* gaseous RuI2(CO)3⁻, doublet, anion of: tricarbonyldiiodoruthenium: ωB97X-D3(BJ) distance from central Ru to ligand I 2.699 Å, center-to-ligand d_min(Ru–C) 1.875 Å, longest Ru–C distance from the central atom to a ligand 1.923 Å, narrowest C–Ru–C angle 93 °, largest ∠C–Ru–C 97 °, smallest C–Ru–I valence angle 85 °
* gaseous RuI(CO), name: carbonyliodoruthenium: ωB97X-D3(BJ) (remark: a ground state's spin is unsure) distance between Ru and I 2.599 Å, distance between Ru and C 1.917 Å, C–Ru–I interatomic angle 173 °
* gas-phase protolysis Ru(EtCp)2 + HI → Ru(EtCp)I + EtCpH, EtCpH: 1-ethylcyclopentadiene: ωB97X-D3(BJ) distance between the newly bonded Ru and I atoms in the first product 2.56 Å, Mayer's bond order for the new ruthenium-iodine bond in the first-listed product 0.96, charge on Ru in the first product from Hirshfeld population analysis 0.27 e, d(H–C) of the new bond in the second product 1.11 Å, Mayer bond order of the new H-C bond in the second product 0.92
* gaseous RuI2(CO)2⁻, doublet, anion of: dicarbonyldiiodoruthenium: ωB97X-D3(BJ) distance from central Ru to ligand I 2.690 Å, distance from central Ru to ligand C 1.853 Å, ∠C–Ru–C 93 °, smallest C–Ru–I valence angle 87 °, ∠(C–Ru–I)_max 180 °, ∠I–Ru–I 93 °